Calculated properties

r²SCAN+rVV10 run on orthorhombic TiCoP (Pnma, no. 62), (001) slab, t_film = 10.2 Å finished: electron work function = 3.82 eV
optB88-vdW run on orthorhombic Sn3Si6C (Imm2, no. 44), (010) slab, t_film = 5.9 Å finished: electron work function = 4.65 eV
LDA run on Ta2W3Mo2, (10-11) surface slab, around 11 Å in thickness, indices relative to the ordered structure's axes, outermost Ta exchanged for Ti finished: electron work function = 3.41 eV
r²SCAN+SOC run on monoclinic Ti2Mo3Si4 (P2_1/c, no. 14), (100) slab, t_film = 12.3 Å finished: electron work function = 4.74 eV
vdW-DF3-opt1 run on Sr3Cu2Ge3 (Cmcm), (110) surface, 7.9 Å film finished: electron work function = 3.25 eV
HSE06 run on MgLaCu2Al (I-4m2), (100) surface, 6.2 Å film finished: electron work function = 3.35 eV
r2SCAN run on V5Al3 (I4/mmm), (100) surface, 7.3 Å film finished: electron work function = 4.50 eV
r²SCAN+rVV10 run on Ti (P6/mmm), (10-11) surface, 11.4 Å film finished: electron work function = 4.11 eV; vs experiment: Ti (P63/mmc): work function = 4.09 eV (mean of literature values)
HSE06 run on monoclinic W5Mo4 (C2/m, no. 12), (100) slab, t_film = 9.4 Å finished: electron work function = 3.90 eV
r²SCAN+SOC run on tetragonal Sc2TaNbGe2 (P-4m2, no. 115), (001) slab, t_film = 14.7 Å finished: electron work function = 2.58 eV
HSE06 run on tetragonal Ti2VC3 (I4/mmm, no. 139), (100) slab, t_film = 9.0 Å finished: electron work function = 3.98 eV
SG4 run on tetragonal Ta8Mo (I4/mmm, no. 139), (101) slab, t_film = 12.3 Å finished: electron work function = 3.77 eV
mBEEF run on Sc2SbS (R3m), (11-20) surface, 3.7 Å film finished: electron work function = 4.06 eV
PBEsol run on monoclinic La3Ga2Ge4 (C2/m, no. 12), (001) slab, t_film = 8.5 Å finished: electron work function = 4.00 eV
vdW-DF2 run on orthorhombic Co4Ni3 (Immm, no. 71), (100) slab, t_film = 3.6 Å finished: electron work function = 4.89 eV
PBEsol run on V2Pt3S3Se7, neutral vacant Se site (site 6 of 7) in a sheet, supercell size: 30 atoms (remark: doubtful) finished: electron work function = 5.27 eV